Crystal	Symmetry	System	Method	Remark	Vertical photoluminescence energy for electron capture at charge +5 [eV]
monoclinic HfO2	P21/c	Te on O's site, on the O site with 4 Hf neighbours at a mean 2.20 Å, net spin 1 μB at charge +5 and 0 μB at charge +4, in a metastable form at charge +4	r2SCAN	it has rearranged away from the named sites; one charge is never the lowest (negative U); an unsure charge correction; such energies were too low in their lab check	3.19